Simulation summary

Task: estimate the TASK result for N on O's site near the interface of amorphous SiO2 on β-Ga2O3(-201) (β-Ga2O3, d = 3.1 Å from interface 1) (remark: one site in one model; the same calculation in HSE06 missed its lab check).
Answer: (+1/0) charge transition level above the VBM of β-Ga2O3 0.28 eV and (0/-1) charge transition level above the VBM of β-Ga2O3 0.91 eV

Task: estimate the HISS result for Sn on Ga's site with added H near the interface of amorphous Al2O3 on β-Ga2O3(-201) (0.5 Å into the β-Ga2O3 from interface 1) (remark: one site in one model; a metastable level in HSE06; the same calculation in HSE06 missed its lab check).
Answer: (+2/+1) charge transition level above the VBM of β-Ga2O3 5.08 eV